Simulation summary

| Crystal | Case | Method | Remark | Segregation energy from its most stable site in bulk Rh (negative if bound) [eV] |
|---|---|---|---|---|
| Hf diffusion along the Σ11 [1-10] symmetric tilt boundary with a (113) boundary plane in fcc Rh | - | r²SCAN | this method missed its lab check | -0.22 |
| Mo diffusion along the coincidence interface of Rh(111) with Ti-terminated TiN(111) | matched at 16:13 surface cells, rotated by 13.9°, TiN strained by -0.4% and -0.4% | r²SCAN | this method missed its lab check; an idealized interface; metastable, as the host can rebuild around the defect | 0.23 |
| Al diffusion along the Rh(111)/Si-terminated 3C-SiC(111) coincidence interface | 4:3 surface unit cells, twist angle 30°, in-plane strain in SiC of 0.7% and 0.7% | r²SCAN | this method missed its lab check; an idealized interface | -0.07 |